Simulation summary

## ScSi(010)/WS₂(0001)
r²SCAN+rVV10 results
shortest interfacial contact distance: 2.71 Å
interface dipole barrier: -1.64 eV

## PtSeTe/HfSe₂ bilayer
r²SCAN+rVV10 results
remark: unreliable, as it has next to no gap
binding energy between the layers: 14.28 meV Å⁻²
van der Waals gap: 3.613 Å
interfacial dipole step ΔV: -0.15 eV

## WN(0001) on top of ScNbO₄(110)
r²SCAN+rVV10 with HSE06 band edges results
remark: this method failed a lab check: a barrier's change between two metals on one substrate
n-type Schottky barrier: 0.78 eV
p-type Schottky barrier: 4.36 eV

## GdTaO₄(001)/GaAs(110)
r²SCAN+rVV10 results
separation work: 0.82 J/m^2
shortest interfacial contact distance: 1.94 Å
interface dipole barrier: -0.49 eV